Compound & Theory & Remark & Maximum binding energy over all sites, relative to the free atom (positive = bound) [eV] & Relative energy of the permeation transition state (reference: isolated atom) [eV] & Energy relative to an adatom on the pristine sheet at its deepest site [eV] & Transition-state energy for passing through the sheet, relative to an adatom on the pristine sheet [eV] \\
\hline
one Rh adatom on a free-standing one-layer h-BN sheet with a single B vacancy whose 3 rim atoms are O in place of the host atoms & RPBE on r2SCAN+rVV10 geometries & the same calculation in r2SCAN+rVV10 missed its lab check & 0.65 & 0.71 & -0.06 & 1.31 \\